DFT results

| crystal | symmetry | functional | remark | result |
|---|---|---|---|---|
| NbCu3 | P4/mmm | PET-OMAD-S (machine-learned potential) | - | softest optical mode frequency at q = 0 (negative if unstable) 129.3 cm^-1 |
| TlInZnSiTe4 | I222 | DFT-r2SCAN | doubtful: the cell and its end members may not have kept one structure | excess enthalpy over a mechanical mixture of I-42m Tl2ZnSiTe4 and I-42m In2ZnSiTe4 1.368 meV atom⁻¹ |
| Mn2GeSiAs4 | I-4 | SevenNet-l3i5 (machine-learned potential) | not the ground state | Voigt–Reuss–Hill shear modulus 14.20 GPa; VRH-averaged elastic modulus E 39.74 GPa; second-order elastic constant C11 78.07 GPa; second-order elastic constant C12 64.29 GPa; second-order elastic constant C13 57.39 GPa; second-order elastic constant C33 79.82 GPa |
| Hg3Te2F2 | I213, cubic | DFT-r2SCAN | - | V/N 25.8 A^3/atom |